First-principles data

formula, symmetry, functional, remark, enthalpy of mixing ΔH_mix from the P6̄2m end members Zr₆VSb₂ and Hf₆VSb₂ [meV/atom]
Hf₄Zr₂VSb₂ (hafnium zirconium vanadium antimonide), "Amm2, No. 38", WC, doubtful: it includes the strain energy of another functional's geometry, 23.22